Calculated properties

Formula & Symmetry & System & Method & Remark & Result \\
\hline
MgMoPd6 & P4/mmm & point defect Co_{Pd} (next to 4 Mo and 8 Pd), substitution level 1/24 & SevenNet-l3i5 (machine-learned potential) & - & substitution energy E_sub 0.08 eV \\
Sr3Zn2Sn2 & C2/m & point defect Y_{Sr} (12-fold site), substitution level 1/15 & HSE06 & doubtful: it includes the strain energy of another functional's geometry & substitution energy E_sub -0.02 eV \\
chalcopyrite zinc tin arsenide & - & point defect Co_{Zn}, substitution level 1/10 & MS-PBEl & doubtful: it includes the strain energy of another functional's geometry & substitution energy E_sub 0.67 eV \\
La2MnRh4Ge3 & P-4m2 & neutral point defect V_{Rh} (site 2 of 3), 30-atom cell, chemical potentials of the pure elements & r2SCAN & not the ground state & E_f 2.12 eV \\
TaCu2Al & P4/mmm & (110) face, 10.1 Å thick film & PBEsol & - & surface formation energy 2.03 J/m2 \\
Y2NBi & P4/nmm & (100) face, 9.0 Å thick film & r2SCAN+rVV10 & - & VBM depth below vacuum 3.37 eV \\
RaPo3 & P4/mbm & - & r2SCAN & - & electron effective mass m* 0.20 m_e \\
SrPtAl2 & R-3m & - & PBEsol & - & density of states within about 0.2 eV of the Fermi energy 0.708 states/eV per atom; mean Fermi speed 4.114 10⁵ m/s \\
Pd5Ni2 & I4/mmm & point defect Li_{Ni}, substitution level 1/10 & r2SCAN & - & density of states within about 0.4 eV of the Fermi energy 1.192 states/eV per atom; spin polarization near the Fermi level -42.59 %; total magnetic moment per cell 14.84 μB; maximum local spin moment 0.874 μB \\
VIr3 & Pm-3m & point defect Zr_{V}, Zr doping level: 12.5% & r2SCAN+SOC & - & density of states within about 0.4 eV of the Fermi energy 0.566 states/eV per atom \\
KLuO2 & P6_3/mmc & - & MACE-MPA-0 (machine-learned potential) & - & modulus of rigidity (Hill average) 51.04 GPa; Young's modulus E in the Hill approximation 127.9 GPa; stiffness matrix element C11 190.6 GPa; stiffness matrix element C12 54.57 GPa; stiffness matrix element C13 31.29 GPa; stiffness matrix element C33 167.2 GPa \\
Sc8Nb12Ge11As & Imm2 & - & r2SCAN+rVV10 & - & density of states within about 0.4 eV of the Fermi energy 0.497 states/eV per atom \\
Ba2Sr7 & P-31m & neutral Sr vacancy (next to 6 Ba and 6 Sr), 27-atom cell & PBEsol & doubtful: the moment doesn't fit the electron count, so bands are partly filled on this k-mesh & total magnetic moment per cell 5.151 μB; maximum local spin moment 0.184 μB \\
ilmenite CdSnO3 & R-3 & Re substituting for Cd, 1 in 8 & r2SCAN+rVV10 & - & substitution energy E_sub 3.66 eV \\
NiPt & C2/m & neutral Pt vacancy (next to 8 Ni and 4 Pt), 32-atom cell & r2SCAN & - & density of states within about 0.4 eV of the Fermi energy 1.026 states/eV per atom; spin polarization near the Fermi level -52.20 %; total magnetic moment per cell 18.4 μB; maximum local spin moment 0.988 μB \\
Ag9Cu & P4/m & (101) face, 10.1 Å thick film & MEAM (force field) & - & surface formation energy 1.00 J/m2 \\
SnSSe & Pmc2_1 & - & LDA & - & atomic volume 23.0 Å³ per atom \\
RuAl2 & I4/mmm & point defect Co_{Al}, substitution level 1/32 & r2SCAN & - & cell length a 3.111 Å; c-axis lattice parameter 8.475 Å; mean dopant–neighbour distance over the 14 closest atoms 2.770 Å; relative change in mean atomic volume -0.363 % \\
UPb2 & Cmmm & - & PBEsol & - & magnetic moment per atom 0.91 Bohr magnetons per atom \\
LaCo4B & P6/mmm & Y substituting for La (18-fold site), 1 in 6 & HSE06 & doubtful: the cell isn't fully relaxed & density of states within about 0.4 eV of the Fermi energy 0.344 states/eV per atom; spin polarization near the Fermi level -6.51 %; total magnetic moment per cell 37.78 μB; maximum local spin moment 2.030 μB \\
Rb5Au3O2 & Pbam & (100) face, 14.6 Å thick film & HSE06 & - & E_vac − E_CBM 1.70 eV \\
Sn2NiF6 & P-3 & (10-10) surface, 20.3 Å film & r2SCAN & - & surface formation energy 0.06 J/m2 \\
ZrSnS4 & Imma & (110) face, 7.7 Å thick film & PBEsol & - & surface formation energy 0.42 J/m2 \\
CsNaTlSb & R3m & - & PBEsol & - & mh* (harmonic average over directions) 0.403 m_e \\
PdCo2Ta4Se12 & - & neutral point defect Co_{Se} (site 3 of 6) in a sheet, supercell of 38 atoms & r2SCAN & - & E_vac − E_CBM 5.21 eV \\
ordered Bi4Se0.5S2.5 & C2/m & - & r2SCAN+D3(BJ) & - & density of states within about 0.4 eV of the Fermi energy 0.181 states/eV per atom \\
Bi2Se2Te & - & 2D sheet & N12-SX & doubtful & E_vac − E_CBM 4.13 eV \\
Sc2Ti2Ir3 & C2/m & - & r2SCAN & - & b 4.375 Å; c-axis lattice parameter 7.828 Å; ρ_calc 10.31 g cm⁻³; ⟨dNN⟩ 2.675 Å; mean bond length at the Ti site for 7-fold coordination 2.666 Å \\
Zr4NiGe & I422 & - & r2SCAN & - & cell length a 6.540 Å; c-axis lattice parameter 5.402 Å \\
CoAl3 & P6_3/mmc & (0001) face, 7.5 Å thick film & PET-OMat-S (machine-learned potential) & - & surface formation energy 1.31 J/m2 \\
ordered LaZn2Sn0.5Ge1.5 & C222 & point defect Si_{Ge} (4-fold site), substitution level 1/9 & PBEsol & - & density of states within about 0.4 eV of the Fermi energy 0.414 states/eV per atom \\
La2Cd2PSbO2 & P4mm & point defect F_{O}, substitution level 1/8 & r2SCAN+D3(BJ)-ATM & - & calculated largest Eg near the Fermi energy 0.907 eV; calculated energy gap between occupied and unoccupied states 0.000 eV \\